First-principles data

crystal; space group; method; width of the hyperbolic frequency range [eV]; mean ε2 over 800–2500 nm (interband only, no Drude term)
hexagonal Ti6RhSb2; P-62m, no. 189; r²SCAN; 0.00; 39
orthorhombic TaNb5; Cmmm, no. 65; r²SCAN; 0.00; 9.7
hexagonal LaCu3Ga2; P63/mmc, no. 194; r²SCAN; 0.00; 33
tetragonal SrAgGa6; P4/mmm, no. 123; r²SCAN; 0.00; 36
orthorhombic PaCr2B6; Immm, no. 71; r²SCAN; 0.00; 43
tetragonal La2MgRh2; P4/mbm, no. 127; r²SCAN; 0.00; 40
hexagonal VCo7; P-6m2, no. 187; r²SCAN; 0.00; 50
Mg6Cu2Ag; Immm; r²SCAN; 0.00; 74
YScNi2Al4; Amm2; r²SCAN; 0.00; 28
Mg5Ga6; P63/mcm; r²SCAN; 0.00; 49
trigonal Zr3CNS; P-3m1, no. 164; r²SCAN; 0.00; 43
rhombohedral La2Ag12Al5; R-3m, no. 166; r²SCAN; 0.00; 51
tetragonal TaNi9Si2; P4/mmm, no. 123; r²SCAN; 0.00; 48
orthorhombic MnNi2; Cmcm, no. 63; r²SCAN; 0.00; 26
rhombohedral MgSiB; R3m, no. 160; r²SCAN; 0.00; 0.24
AuTa2S6; C2/m; r2SCAN+rVV10; 0.23; 9.6
La2Pt2Al; C2/c; r²SCAN; 0.00; 46
orthorhombic Mg3Rh2Ag; Cmmm, no. 65; r²SCAN; 0.00; 36
rhombohedral Sc2InS; R-3m, no. 166; r²SCAN; 0.00; 25
orthorhombic Zr3N2; Immm, no. 71; r²SCAN; 0.00; 23
tetragonal LaPd5Ag2; I4/mmm, no. 139; r²SCAN; 0.00; 28
rhombohedral Mg3Pd2Ga7; R-3m, no. 166; r²SCAN; 0.00; 66
NbV5Mo6; Immm; r²SCAN; 0.00; 37
MgAuGa5; P4/mmm; r²SCAN; 0.00; 73
tetragonal YIn8; I4/mmm, no. 139; r²SCAN; 0.00; 103
monoclinic YAg3Al; P21/m, no. 11; r²SCAN; 0.00; 49
tetragonal Sc2IrGa5; I4/mmm, no. 139; r²SCAN; 0.00; 38
hexagonal LaNi4Cu; P-6m2, no. 187; r²SCAN; 0.00; 44
tetragonal La3V2N6; I4/mmm, no. 139; r²SCAN; 0.58; 3.1
tetragonal Y5AgGa4; P4/mmm, no. 123; r²SCAN; 0.00; 34
monoclinic Y6PtSe2S3; C2/m, no. 12; r²SCAN; 0.00; 27
tetragonal LaCu2Au4; I4/mmm, no. 139; r²SCAN; 0.00; 40